Computed values

Within PBEsol at r2SCAN's lattice, the nitrogen-vacancy pair (N_Si–Vac_Si) in Si (defect charge +1, point group C3v) is found to have a N–Si separation averaged over 3 neighbours of the defect's nitrogen atom (64-site supercell, single-k-point sampling) of 1.835 Å.